Crystal  Symmetry  System  Functional  Remark  Result
hexagonal gallium nitride  -  Cd at the Ga position complexed with As at the N position (Cd_Ga–As_N), q = +1  r²SCAN  -  Bader charge of N (mean over 3 atoms 2.6 Å from the defect's centre) -1.51 e; Bader charge of Ga (mean over 3 atoms 2.9 Å from the defect's centre) 1.44 e; Bader charge of Ga (mean over 3 atoms 3.9 Å from the defect's centre) 1.61 e; Bader charge of N (one atom 3.9 Å from the defect's centre) -1.61 e; Bader charge of N (mean over 3 atoms 4.3 Å from the defect's centre) -1.57 e; Bader charge of Ga (one atom 4.4 Å from the defect's centre) 1.62 e
monoclinic arsenic triselenide  -  I at the Se position (I_Se), 4e site, 2-fold As coordination, ⟨d⟩ = 2.43 Å  DD-RSH-CAM  a charge may not be stable; this method missed its lab check  transition level above valence band (+1/0) 1.23 eV; transition level below conduction band (+1/0) 0.93 eV; transition level above valence band (0/-1) 1.77 eV; transition level below conduction band (0/-1) 0.39 eV
polar orthorhombic (Pca21) HfO2 with Y on 6.25% of the cation sites and Nb on 6.25% of the cation sites  -  clamped to the polar phase's (001) plane at +2% biaxial strain, in its own lowest orientation, one quasi-random Hf28Y2Nb2O64 cell  HSE06 on r2SCAN+rVV10 geometries  not checked against measurements  calculated band gap (counting any defect levels) 4.68 eV
rutile germanium dioxide  -  N at the O position complexed with Al at the Ge position (N_O–Al_Ge), charge +4, C1 symmetry, local vibrational mode: the highest of 4 found about its light atoms  RPBE at r2SCAN's lattice  its lab check passed, but had no case like this; the defect has a further local mode, which wasn't calculated; further local modes may be missing  harmonic wavenumber 1213 cm-1
isolated Mo adatom at the B-type step (triangular microfacet) on Pd(111)  -  -  transition-state theory on PBEsol  the same calculation in r2SCAN+rVV10 missed its lab check on barriers; the adatom is metastable, as it's lower once it enters or rearranges the surface; the program warned about an electronic state; functionals disagree on its spin; only a scale, as the barrier is under 3 kT  rate per path of hopping on the terrace (25 °C) 5.4e+11 s⁻¹; rate per path of hopping on the terrace (100 °C) 8.2e+11 s⁻¹; rate per path of hopping on the terrace (250 °C) 1.3e+12 s⁻¹; rate per path of hopping on the terrace (400 °C) 1.7e+12 s⁻¹
2H-aluminum nitride  -  Os at the Al position (Os_Al), charge +3, spin 1, about C3v symmetry, nucleus: Os with 4 N at 1.86 to 1.90 Å, part of the defect and with the most spin  HSE06  transition-metal guests' couplings missed their lab check; much of the isotropic part may be the PAW potential's error; the PAW potential made test molecules' isotropic parts too large; the orbital term is left out, and may be large; the isotropic part lacks core polarization; in a test radical the isotropic part was over 25% off the all-electron value  principal ¹⁸⁹Os hyperfine value (smallest in size) -214 MHz; principal ¹⁸⁹Os hyperfine value (middle in size) -259 MHz; principal ¹⁸⁹Os hyperfine value (largest in size) -259 MHz
HfZrO₄ (HZO)  Pc  O vacancy complexed with Sc at the Hf position (V_O–Sc_Hf), at an O site coordinated by 2 Hf and 2 Zr (mean distance 2.19 Å), magnetic moment 0 μB in charge state -1 and 1 μB in charge state -2  DD-r2SCAN  the pair isn't bound at some charges; such values missed their lab check  vertical photoionization energy (electron release from charge -2) 1.47 eV
the aqueous oxidation of the Si-Si bond of SiF3-SiH2PH2 (a cluster model of phosphorus-doped silicon) by H2O2  -  3 further explicit waters, etchant at 1 mol/L, multistep oxidation  ωB97M-V/C-PCM//B3LYP-D4  this method missed its lab check  Gibbs energy of the reactant complex relative to the separated reactants (25 °C) 27.8 kJ/mol; Gibbs energy of the first transition state relative to the separated reactants (Si-O forms, 25 °C) 38.0 kJ/mol; Gibbs energy of the first intermediate relative to the separated reactants (adduct, 25 °C) 36.3 kJ/mol; Gibbs energy of the second intermediate relative to the separated reactants (adduct, 25 °C) 46.1 kJ/mol; Gibbs energy of the third transition state relative to the separated reactants (Si-O forms, Si-Si breaks, O-O breaks and H transfer, 25 °C) 66.7 kJ/mol; Gibbs energy of the product complex relative to the separated reactants (25 °C) -514.5 kJ/mol